Computed values

MACE-MPA-0 (machine-learned potential) gives tetragonal RbCuMnTe2 (rubidium copper manganese telluride) in I-4m2, tetragonal an elastic constant C44 of 10.87 GPa, a Poisson's ratio (Hill average) of 0.277, a longitudinal speed of sound in a polycrystal of 2.731 km/s, a transverse speed of sound in a polycrystal of 1.517 km/s and an elastic Debye temperature of 162.2 K. rev-vdW-DF2 predicts that tetragonal Ge2TeSe in P4/mmm, tetragonal has an elastic constant C44 of 26.50 GPa, a Poisson's ratio (Hill average) of 0.186, a longitudinal speed of sound in a polycrystal of 4.332 km/s, a transverse speed of sound in a polycrystal of 2.690 km/s and an elastic Debye temperature of 303.0 K. GGA-PBEsol predicts that tetragonal Fe-Ni compound Fe4Ni5 in I4/mmm, tetragonal (remark: doubtful: the cell is unstable against strain in DFT) has an elastic constant C44 of 112.1 GPa, a Poisson's ratio (Hill average) of 0.341, a longitudinal speed of sound in a polycrystal of 5.936 km/s, a transverse speed of sound in a polycrystal of 2.919 km/s and an elastic Debye temperature of 441.6 K. MACE-MPA-0 (machine-learned potential) gives trigonal Sr2CoZnO2Se2 in P3m1, trigonal an elastic constant C44 of 28.67 GPa, a Poisson's ratio (Hill average) of 0.290, a longitudinal speed of sound in a polycrystal of 4.241 km/s, a transverse speed of sound in a polycrystal of 2.305 km/s and an elastic Debye temperature of 278.3 K. r²SCAN gives tetragonal Pd-Au-Ag compound Pd6AuAg in P4/mmm, tetragonal (using the Pd6AuCu cell parameters) an elastic constant C44 of 90.53 GPa, a Poisson's ratio (Hill average) of 0.369, a longitudinal speed of sound in a polycrystal of 4.730 km/s, a transverse speed of sound in a polycrystal of 2.152 km/s and an elastic Debye temperature of 294.0 K. SevenNet-l3i5 (machine-learned potential) gives tetragonal Ta4MoSi3 (tantalum molybdenum silicide) in I4/mcm, tetragonal an elastic constant C44 of 46.39 GPa, a Poisson's ratio (Hill average) of 0.335, a longitudinal speed of sound in a polycrystal of 5.000 km/s, a transverse speed of sound in a polycrystal of 2.489 km/s and an elastic Debye temperature of 331.5 K. PET-OMat-S (machine-learned potential) gives rhombohedral WTa2VC3 (tungsten tantalum vanadium carbide) in R3m, rhombohedral an elastic constant C44 of 15.18 GPa and a Poisson's ratio (Hill average) of 0.392. PET-MAD-S 1.6 (machine-learned potential) predicts that tetragonal Ti-Zn-In compound Ti3ZnIn2 in P4/mmm, tetragonal has an elastic constant C44 of 65.47 GPa, a Poisson's ratio (Hill average) of 0.287, a longitudinal speed of sound in a polycrystal of 4.830 km/s, a transverse speed of sound in a polycrystal of 2.639 km/s and an elastic Debye temperature of 335.6 K.